Computed values

Q: What does CCSD(T)//PBE0-D3(BJ) give for the gas-phase reaction ZrEt(NMe2)3 → ZrEt(NMe2)2 + NMe2 (remark: not checked against measurements)?
A: The bond dissociation enthalpy at 298 K is 385.5 kJ/mol.

Q: What does HSE06 at r2SCAN's lattice give for boron replacing silicon (B<sub>Si</sub>) in beta-Si<sub>3</sub>N<sub>4</sub> (P6<sub>3</sub>/m) (charge -1, Cs symmetry, local vibrational mode: the highest of 3, mostly of atoms other than the defect's B, in a phonon gap) (remark: its lab check passed, but had no case like this)?
A: The harmonic wavenumber is 818 cm-1.

Q: What does RPBE give for interstitial carbon (C<sub>i</sub>) diffusion in Ni (Fm-3m) (FM state, at the energy maximum along the 3D migration path, C 4-fold coordinated to Ni) (remark: rough, from a coarse k-mesh)?
A: The relaxation volume is 10.4 Å³.

Task: estimate the r2SCAN ΔSCF on r2SCAN+rVV10 geometries result for an Al atom (in C4H10AlO; bonded to O and C, and to 2 Ru of the surface) of reacted AlMe2(OiPr) (split into C4H10AlO (on Ru) and CH4 (with H from the slab, with no bond to the surface)) on Ru(0001), with a full layer of H in fcc hollows (coverage 0.99 per nm²) (remark: not checked against measurements; other products may be lower).
Answer: core-level Al 2p3/2 binding-energy shift (relative to Al bonded to O and 2 C in gaseous AlMe2(OiPr), after adding the adsorbate-free surface's work function) -1.92 eV, initial-state part of the Al 2p3/2 shift (relative to Al bonded to O and 2 C in gaseous AlMe2(OiPr), after adding the adsorbate-free surface's work function) 1.10 eV and final-state (screening) part of the Al 2p3/2 shift (relative to Al bonded to O and 2 C in gaseous AlMe2(OiPr), after adding the adsorbate-free surface's work function) -3.02 eV

Q: What does r2SCAN-D4//ωB97X-D3(BJ) give for the gas-phase dissociative ionization e⁻ + CH2=CF → CH2C + F⁺ + 2 e⁻ (parent molecule: 1-fluorovinyl radical) (remark: not checked against measurements)?
A: The thermochemical threshold energy at 0 K is 21.82 eV.

Q: What does HSE06-D3(BJ)//r2SCAN+rVV10 give for the reaction Ru(PhEt)(Et-chd·H)* + H2 → RuH(PhEt)(Et-chd·H)* + H* (with that H on an atom that held the fragment) on Cu2O(100) with 5.6 bridging OH per nm² (a model of copper's native oxide), carrying the product of O-H* + Ru(PhEt)(Et-chd) → O-Ru(PhEt)(Et-chd·H)* (1.43 nm² cell) (remark: not checked against measurements; a product has no bond to the surface, and might desorb; other bonds change too)?
A: The reaction energy (from the separated reactants to the adsorbed products) is -1.30 eV.

Task: estimate the PBEsol at r2SCAN's lattice result for a hydrogen–oxygen defect pair (H<sub>i</sub>–O<sub>i</sub>) in ZrHfO<sub>4</sub> (Pc) (polar orthorhombic phase, Hf and Zr in alternate (001) planes, charge -3, C1 symmetry, local vibrational mode: the 2nd highest of 4).
Answer: harmonic wavenumber (96-site cell, one k-point) 1199 cm-1

Q: What does PBE0-D3(BJ) give for gaseous Te(OH)2?
A: The Te-O distance (centre to ligand) is 1.949 Å, the intrinsic atomic orbital charge on the central Te is 0.84 e and the Bader charge on the central Te is 1.11 e.

Q: What does RPBE at r2SCAN's lattice give for a zirconium–hydrogen defect pair (Zr<sub>Hf</sub>–H<sub>i</sub>) in monoclinic HfO<sub>2</sub> (charge -1, C1 symmetry, local vibrational mode: the 3rd highest of 3)?
A: The harmonic wavenumber is 956 cm-1.

Q: What does rev-vdW-DF2 give for atomic P adlayer on Si-terminated tetragonal MoSi<sub>2</sub>(112) (surface cell area 1.24 nm²) (remark: the surface itself rearranges; may be far too high, as forms that rebuild the surface were set aside)?
A: The work function (14.5 per nm²) is 5.46 eV and the mean Bader charge per adsorbate (14.5 per nm²) is -0.41 e.

Q: What does HSE give for selenium replacing oxygen (Se<sub>O</sub>) in ZnGaInO<sub>4</sub> (P2/m) (Ga and Zn ordered in rows, charge +1, spin 1/2, on the O site with 2 Ga and 2 Zn at a mean 2.03 Å, about Cs symmetry, nucleus: O with 2 Ga at 1.88 Å and 1 Zn at 2.03 Å, 2.92 Å from the atom with the most spin) (remark: this charge is never the stable one)?
A: The isotropic ¹⁷O hyperfine coupling a is -21.9 MHz, the axial ¹⁷O hyperfine coupling b (A∥ = a + 2b) is -7.29 MHz, the quadrupole coupling eQVzz/h of ¹⁷O is 6.39 MHz, the field-gradient asymmetry η is 0.30, the net spin on the atom (in its Voronoi cell) is 0.042 electrons and the net s spin on the atom (in its PAW sphere) is 0.003 electrons.

Q: What does HSE give for an O vacancy with added H near the interface of orthorhombic Hf0.5Zr0.5O2(100) on amorphous SiO2 (d = 0.3 Å from interface 1, in the o-Hf<sub>0.5</sub>Zr<sub>0.5</sub>O<sub>2</sub> region) (remark: one site in one model; a metastable level; this method missed its lab check)?
A: The transition level above valence band of orthorhombic Hf0.5Zr0.5O2 (+1/0) is 4.98 eV.

Q: What does scalar-relativistic MP2 give for an isolated pair of neutral Ar and Hg atoms (lowest electronic state found, classical scattering by the repulsive part of the potential, by centre-of-mass energy) (remark: not checked against measurements)?
A: The momentum-transfer cross section (at 100 eV) is 4.59 Å², the momentum-transfer cross section (at 300 eV) is 2.79 Å² and the momentum-transfer cross section (at 1000 eV) is 1.52 Å².

Q: What does optB88-vdW on rev-vdW-DF2 geometries give for an ordered monolayer of the carboxylic acid C11H5F17O2 (R-COOH → RCOO* + H*, R = 1H,1H,2H,2H-perfluorodecyl, H* on a surface anion) on pristine (0001) face of the α polymorph of Al<sub>2</sub>O<sub>3</sub> (remark: not checked against measurements; a small difference, which magnifies errors; at one density or more, includes a rearrangement of the surface)?
A: The reaction energy per added molecule (on going from 2.56 to 3.41 per nm², negative if favourable) is -3.5 eV.

Task: estimate the HSE result for a Si dangling bond (backed by three Si, a centre of the Pb family) near the interface of interface between Si<sub>2</sub>N<sub>2</sub>O and Si(001) (0.8 Å into the Si from interface 1, total charge 0, reaction: Si• + HF → Si-F + H) (remark: one path at one site in one model; the released atom ends up bonded, not free; an end point may not be fully relaxed; the path dips below its start; not checked against measurements).
Answer: forward barrier 0.84 eV and reaction energy (final less initial state) -0.99 eV

Q: What does CCSD(T)//PBE0-D3(BJ) give for the gas-phase reaction [InBr]2 → 2 InBr?
A: The dissociation enthalpy at 298 K is 84.5 kJ/mol.